Computed values

formula	space group	system	experiment	theory	remark	result
LuRhAu2	#123	-	-	PET-OMat-S (machine-learned potential)	-	cell volume per atom 18 A^3/atom
Co2NbSi2	#139	+0.8% biaxial strain in the (100) plane	-	HSE06	-	calculated bandgap 0.0 eV
Mg4IrCu	#97	-	-	rev-vdW-DF2	-	density of states within about 0.2 eV of the Fermi energy 0.223 states/eV per atom
SnS2	#166	-	-	r2SCAN+D3(BJ)	-	cell volume per atom 23 A^3/atom
MgBeSn2P2As2	#1	+3% biaxial strain in the (001) plane, other dimensions held	-	revTPSS	-	calculated lowest direct bandgap 0.782 eV
TaRuIrCu	Pmmm	-	-	SevenNet-l3i5 (machine-learned potential)	doubtful: it relaxed to a cell whose proportions differ from the given one's by over 8%	compression modulus 274 GPa
CsRbHCl	R3m	+1.6% biaxial strain in the (0001) plane	-	GW (G0W0 from PBE)	-	calculated lowest direct bandgap 5.726 eV
Cd2Zn2SeS3	#5	-	-	r2SCAN	-	cell volume per atom 23 A^3/atom
CaAg2S2	#164	-	-	r2SCAN	-	hole conductivity effective mass (directional harmonic mean) 0.485 m₀; Voigt–Reuss–Hill shear modulus 29.24 GPa; polycrystalline Young's modulus (Hill) 76.41 GPa; second-order elastic constant C11 105.9 GPa; second-order elastic constant C12 49.58 GPa
Ni3Sn	#139	-	-	HSE06	-	density of states within about 0.4 eV of the Fermi energy 0.430 states/eV per atom
AgSn2Bi3	#9	-	-	PET-MAD-S 1.6 (machine-learned potential)	-	cell volume per atom 38 A^3/atom
LaAl2SiSn	#156	-	-	r2SCAN	-	cell volume per atom 24 A^3/atom
Ag2SiS3	#36	-	-	HSE06	-	cell volume per atom 22 A^3/atom
Ca2STe	#166	-	-	MACE-MPA-0 (machine-learned potential)	-	cell volume per atom 28 A^3/atom
HfRuVSi2	#119	-	-	MACE-MPA-0 (machine-learned potential)	-	second-order elastic constant C44 69.90 GPa; VRH Poisson's ratio 0.375; longitudinal wave speed c_L in a polycrystal 5.437 km s⁻¹; shear sound speed (polycrystalline) 2.429 km s⁻¹; θ_D from elastic constants 329.2 K
Mo3WO12	#1	+3% biaxial strain in the (001) plane, other dimensions held	-	r2SCAN	-	⟨d_NN⟩ 1.759 Å
W2SeSTe2	#6	-	-	rVV10	-	compression modulus 47 GPa
Ni8Ga	I4/mmm	-	-	PBEsol+SOC	-	density of states within about 0.2 eV of the Fermi energy 1.419 states/eV per atom; maximum local spin moment 0.409 μ_B; largest absolute orbital contribution to an atom's magnetic moment 0.031 μ_B
ZrIr2In	#139	-	-	HSE06	-	density of states within about 0.2 eV of the Fermi energy 0.193 states/eV per atom; average Fermi velocity 9.992 10⁵ m/s
TiZnGa2	#12	-	-	PBEsol	-	calculated bandgap 0.0 eV
PtRh2Cu	#65	-	-	PET-MAD-S 1.6 (machine-learned potential)	-	cell volume per atom 14 A^3/atom
MnAu2Ga	#225	+2.4% uniaxial strain along [110], other dimensions held	-	r2SCAN+rVV10	-	density of states within about 0.2 eV of the Fermi energy 0.361 states/eV per atom; average Fermi velocity 9.360 10⁵ m/s; near-E_F spin polarization -21.27 %; maximum local spin moment 4.243 μ_B; E(ε) − E(0) 4.949 meV per atom; applied uniaxial stress (σ > 0 for tension) 3.834 GPa
SbGa3N3As	#8	-	-	PBEsol	-	cell volume per atom 15 A^3/atom
Rb4Br2IClF4	#38	-	-	r2SCAN	without LO-TO splitting	highest Γ-point phonon frequency 346 cm⁻¹
WPd3	#139	at 10 GPa	-	r2SCAN	-	density of states within about 0.2 eV of the Fermi energy 0.591 states/eV per atom; average Fermi velocity 4.324 10⁵ m/s
CdPb2S3	Immm	+1.6% biaxial strain in the (001) plane, other dimensions held	-	r2SCAN	-	softest optical mode frequency at q = 0 (negative if unstable) -65.93 cm⁻¹; mean electronic dielectric constant ε_∞ 11.27; directionally averaged long-wavelength refractive index 3.358
Ti2S2SeTe	#156	-	-	rVV10	-	softest optical mode frequency at q = 0 (negative if unstable) 26.33 cm⁻¹
BaMnWO6	P312	-1% uniaxial strain along [11-20]	-	HSEsol	-	maximum local spin moment 2.935 μ_B
SnPtS2Se2	#164	+2% biaxial strain in the (0001) plane	-	r2SCAN+D3(BJ)	-	cell volume per atom 23 A^3/atom
ScCu2GaO4	#164	-	-	PBEsol	-	second-order elastic constant C33 440.8 GPa; second-order elastic constant C44 22.91 GPa; VRH Poisson's ratio 0.353; longitudinal wave speed c_L in a polycrystal 6.402 km s⁻¹; shear sound speed (polycrystalline) 3.053 km s⁻¹; θ_D from elastic constants 449.2 K
KN3	#166	-	KN3 (I4/mcm): electronic permittivity = 2.3, size of the birefringence = 0.14 (at 589 nm, approximate value)	PBEsol	-	mean electronic dielectric constant ε_∞ 2.227; directionally averaged long-wavelength refractive index 1.492; double refraction (n_e − n_o) 0.382
Pt3Au2	R-3m	-	-	LDA	-	calculated bandgap 0.0 eV